Calculated properties

Calculations on a surface N atom (bonded to Al, and to C of the adsorbate; 1.9 Å above the adsorbate-free surface's top heavy atom) beside reacted W(CO)6 (split into C6O5W (on Al and N) and O (on Al)) on clean AlN(10-10) surface (surface coverage 1.08 nm⁻²) with HSE06 ΔSCF on r2SCAN+rVV10 geometries (remark: its lab check passed, but had no case like this; other products may be lower) yield an E<sub>B</sub>(N 1s) (adsorbate-free surface E<sub>vac</sub> = 0, calibrated to one experimental line) of 403.23 eV and an E<sub>B</sub>(N 1s) − E<sub>B</sub>(substrate N 1s) of 2.10 eV.

With HSE06//r2SCAN+rVV10, we obtain for the removal of one surface atom as NH3(g) on HF-dosed β-Si<sub>3</sub>N<sub>4</sub>(0001) with 6.0 nm⁻² OH and 6.0 nm⁻² NH, at HF coverage 4.0 nm⁻² (1.50 nm^2 surface supercell) (remark: not checked against measurements; a rebuilt layer, which a real surface needn't reach; an upper bound; the starting surface has a lower form) a lowest-energy removal cost among the sites examined, any ligands taken off the surface of 0.33 eV.

Calculations on the reaction Al(N(CH3)2)3* → Al(N(CH3)2)2* + N(CH3)2* on Al-terminated θ-CuAl2(001) precovered with 2.2 dmap per nm² (1.83 nm² cell, dmap: 1-dimethylamino-2-propoxide) with rev-vdW-DF2 (remark: this method missed its lab check on clean surfaces' barriers; the surface itself rearranges; the layer rearranges into a higher form than its reference, and a lower one may exist; any barrier to entering the layer is left out) yield a transition-state level on the energy profile, with the gas-phase reactant as zero of -0.10 eV.

Calculations on a Zn atom (neighbours O at 1.93, 1.98 and 2.04 Å; H at 1.70 Å; nearest metal In at 2.88 Å; 1.7 Å from the defect) at an O vacancy holding one H (charge -1; as H on metal; the missing O was bonded to 2 In, 1 Ga and 1 Zn; nearest metals In at 1.7 Å, Zn at 2.2 Å, Ga at 2.3 Å, In at 3.1 Å and Ga at 3.4 Å) in a-InGaZnO (In:Ga:Zn = 2:3:1) with r2SCAN ΔSCF (remark: not checked against measurements; a learned potential made the glass; it may ionize in a larger cell; metals trap two of the electrons, and in HSE06 such forms are almost never as stable as charge +1; without the cell's charged background, about 0.2 eV higher per unit of positive charge) yield a Zn 2p XPS binding energy shift vs. the mean over Zn atoms in the defect-free film of -0.23 eV.

Calculations on the cod* → cyclo[CCH<sub>2</sub>CH<sub>2</sub>CHCHCH<sub>2</sub>CH<sub>2</sub>CH]* + H* step on an Ir(100) slab (cod: 1,5-cyclooctadiene) with harmonic transition-state theory on RPBE//rev-vdW-DF2 yield a log10 k<sub>f</sub>(200 °C) in s⁻¹ of 8.5, a log10 k<sub>f</sub>(300 °C) in s⁻¹ of 9.4, a log10 k<sub>f</sub>(400 °C) in s⁻¹ of 10.0, a log10 of the reverse reaction rate per site in s⁻¹ at unit coverages and 300 °C of 7.6 and a log10 of the reaction probability per gas-surface collision at 300 °C of -2.3.

With PBEsol ΔSCF on r2SCAN+rVV10 geometries, we obtain for an Al atom (bonded to O and 2 C, and to N of the surface) of intact adsorbed AlMe2(OiPr) on clean c-TaN(100) with a distorted structure (surface coverage 0.65 nm⁻²) (remark: its lab check passed, but had no case like this; the thin slab distorts; the surface is metastable, as it has a lower form; the slab is probably too thin, so it may be 0.4 eV off; its calibration, in a metal, may not carry over) an Al 2p3/2 BE (vs. E<sub>F</sub>, one-point calibration to experiment) of 73.88 eV.

Calculations on the reactant-side complex (gas-phase ligand exchange, TaH<sub>2</sub>Cl<sub>3</sub> + BH<sub>3</sub> → TaH<sub>3</sub>Cl<sub>2</sub> + BH<sub>2</sub>Cl) (2S+1 = 1) with r2SCAN-D4//ωB97X-D3(BJ) (remark: not checked against measurements) yield a ΔH(298 K) relative to separated reactants of -184.8 kJ mol⁻¹.

Calculations on gaseous MoF5 (name: molybdenum pentafluoride) with G0W0@ωB97X-D3(BJ)//ωB97X-D3(BJ) (remark: not checked against measurements) yield an ionization energy of occupied level 7, counted from the highest, degenerate levels grouped of 17.2 eV, an ionization energy of occupied level 8, counted from the highest, degenerate levels grouped of 17.5 eV, an ionization energy of occupied level 9, counted from the highest, degenerate levels grouped of 18.2 eV, an ionization energy of occupied level 10, counted from the highest, degenerate levels grouped of 18.2 eV, an ionization energy of occupied level 11, counted from the highest, degenerate levels grouped of 18.8 eV and an ionization energy of occupied level 12, counted from the highest, degenerate levels grouped of 35.9 eV.